First-principles data

Ir(111), with a quarter layer of O in fcc hollows (2×2), B atom (bonded to O and 3 Ir of the surface) of reacted BH3 (split into B (on Ir and O), 2 × H (on Ir) and OH (with O from the slab, with no bond to the surface)), coverage 0.98 per nm² | r2SCAN ΔSCF on r2SCAN+rVV10 geometries (remark: its lab check passed, but had no case like this; other products may be lower) | boron 1s electron binding energy below the Fermi level after calibration against a single experimental peak 189.79 eV
amorphous SiO2 with 4.1 OH groups/nm², B atom (in BH2; bonded to 2 H, and to O of the surface) of reacted BH3 (split into BH2 (on O) and H (on Si)), coverage 0.69 per nm² | HSE06 ΔSCF on r2SCAN+rVV10 geometries (remark: its lab check passed, but had no case like this; one small patch, and a learned potential made the glass; the surface is metastable, as it has a lower form; other products may be lower) | B 1s XPS peak position on a binding-energy scale zeroed at the adsorbate-free surface's vacuum level and calibrated with one measured line 197.30 eV
bare Ge(100) p(2×2) surface with tilted dimers, B atom (in B2H6; bonded to 3 H, and to Ge of the surface) of reacted B2H6 (rearranged), coverage 0.78 per nm² | PBEsol ΔSCF on r2SCAN+rVV10 geometries (remark: its lab check passed, but had no case like this; other products may be lower) | B 1s XPS peak position on a binding-energy scale zeroed at the adsorbate-free surface's vacuum level and calibrated with one measured line 193.36 eV
Si(100)-(2×1), with one H on each dimer atom, B atom (in BCl2; bonded to 2 Cl, and to Si of the surface) of the adsorbed product of the step Si-H* + BCl3 → Si-BCl2* + HCl, coverage 0.85 per nm² | HSE06 ΔSCF on r2SCAN+rVV10 geometries (remark: its lab check passed, but had no case like this; the product may have lower forms; less sure, as electrons probably drifted into a level that the hole pulls down) | B 1s XPS peak position on a binding-energy scale zeroed at the adsorbate-free surface's vacuum level and calibrated with one measured line 195.97 eV
clean W(110), B atom (bonded to 4 H and B) of intact adsorbed B2H6, coverage 0.88 per nm² | r2SCAN ΔSCF on r2SCAN+rVV10 geometries (remark: its lab check passed, but had no case like this; partly dissociated, with a bond stretched by over 18%; at best metastable, as a reacted form is lower) | boron 1s electron binding energy below the Fermi level after calibration against a single experimental peak 188.73 eV
h-BN on monolayer WSe2, mean line of the regular B atoms inside the h-BN in a stack | PBEsol ΔSCF on HSE06+D3(BJ) geometries (remark: one small model of the interface) | core-level B 1s binding energy (from the valence band maximum of monolayer WSe2, calibrated to one measured line) 190.39 eV
(111) face of TiN with a full O adlayer, one-third H-capped, occupying the positions of the missing next N layer, B atom (bonded to 3 Cl, and to O of the surface) of intact adsorbed BCl3, coverage 1.08 per nm² | r2SCAN ΔSCF on r2SCAN+rVV10 geometries (remark: its lab check passed, but had no case like this; an idealized termination) | boron 1s electron binding energy below the Fermi level after calibration against a single experimental peak 193.07 eV
bare β-Si3N4(0001), B atom (bonded to 3 Cl, and to N of the surface) of intact adsorbed BCl3, coverage 0.67 per nm² | HSE06 ΔSCF on r2SCAN+rVV10 geometries (remark: its lab check passed, but had no case like this; the surface is metastable, as it has a lower form; at best metastable, as a reacted form is lower; less sure, as electrons probably drifted into a level that the hole pulls down) | B 1s XPS peak position on a binding-energy scale zeroed at the adsorbate-free surface's vacuum level and calibrated with one measured line 199.61 eV
hydroxylated monoclinic HfO2(-111), with 2.3 terminal OH and 2.3 bridging OH per nm², B atom (bonded to 4 H and B; one of 2 alike) of intact adsorbed B2H6, coverage 0.76 per nm² | HSE06 ΔSCF on r2SCAN+rVV10 geometries (remark: its lab check passed, but had no case like this; at best metastable, as a reacted form is lower) | B 1s XPS peak position on a binding-energy scale zeroed at the adsorbate-free surface's vacuum level and calibrated with one measured line 195.48 eV
bare Rh(111), B atom (bonded to 3 C, and to 3 Rh of the surface) of intact adsorbed BMe3, coverage 1.01 per nm² | r2SCAN ΔSCF on r2SCAN+rVV10 geometries (remark: its lab check passed, but had no case like this) | boron 1s electron binding energy below the Fermi level after calibration against a single experimental peak 188.74 eV
orthorhombic Hf0.5Zr0.5O2 capacitor with TiN(111) electrodes and an excess of 5.6 oxygen atoms per nm², added B atom (bonded to 1 O at 1.49 Å, 3 Ti at 2.18 to 2.31 Å and 1 Hf at 2.36 Å; 1.6 Å into the orthorhombic Hf0.5Zr0.5O2 from the electrode's outer plane that the polarization points towards) at interstitial B (1.6 Å into the orthorhombic Hf0.5Zr0.5O2 from the electrode's outer plane that the polarization points towards) in a stack | PBEsol ΔSCF on r2SCAN geometries (remark: atoms' shifts narrowly missed their lab check; one small model of the interface; the oxide has a head-to-head domain wall; includes a wider rearrangement of the stack; atoms move off their sites; the oxide's binding energies are probably too high) | B 1s CEBE (zero at E_F, scale calibrated to one measured line) 188.75 eV
clean CoSi2(111) surface with Si–Co–Si trilayer termination, B atom (in BCl2; bonded to 2 Cl, and to Co of the surface) of reacted BCl3 (split into BCl2 (on Co and Si) and Cl (on Co and Si)), coverage 0.91 per nm² | r2SCAN ΔSCF on r2SCAN+rVV10 geometries (remark: its lab check passed, but had no case like this; other products may be lower) | boron 1s electron binding energy below the Fermi level after calibration against a single experimental peak 190.56 eV